Calculated properties

cubic SrTiO3 (space group Pm-3m), Rh on Sr's site | hybrid DFT (HSE06) | shortest Rh–O bond length, q = +3: 1.90 Å | distance of the Rh atom from the lattice site, charge +3: 0.97 Å | shortest Rh–O bond length, q = +2: 1.89 Å | distance of the Rh atom from the lattice site, charge +2: 1.06 Å | shortest Rh–O bond length, q = +1: 1.90 Å | distance of the Rh atom from the lattice site, charge +1: 1.04 Å